With HSE06 on r2SCAN geometries, we obtain for an O atom (bonded to 1 Ga and 2 Zn at 1.77 to 1.99 Å) in InGaZnO4 (amorphous, low density, 5.53 g/cm³) (defect-free, quenched sample 3) (remark: such values missed their lab check; a learned potential made the glass; the sign means little, as η is near 1) a ¹⁷O NMR quadrupolar coupling parameter C_Q of -5.06 MHz.